First-principles data

| crystal | space group | system | theory | distance H···N (to the nearest acceptor that the N-H faces) [Å] | distance N···N (to the nearest acceptor that the N-H faces) [Å] | angle N-H···N (to the nearest acceptor that the N-H faces) [degrees] |
|---|---|---|---|---|---|---|
| wurtzite AlN | P63mc, #186 | complex formed by an Al-site vacancy and a H interstitial defect, charge -2, Cs symmetry, atom: the defect's H, with 1 N as neighbours | r2SCAN | 2.53 | 3.3 | 130 |